DFT results

1. HfZrSe4 (P2/m): rev-vdW-DF2 bulk modulus 33 GPa
2. CaRuGa2 (Pnma): MACE-MPA-0 (machine-learned potential) bulk modulus 83 GPa
3. BaAl2Ga2O7 (#176): hybrid DFT (HSE06) bulk modulus 160 GPa
4. Ti2VIr3 (#123): DFT (PBEsol) bulk modulus 265 GPa